BrF$_{2}$Rb (space group #166), using the CsBrF$_{2}$ cell parameters by DFT (r2SCAN) → mean electron effective mass 1.30 electron masses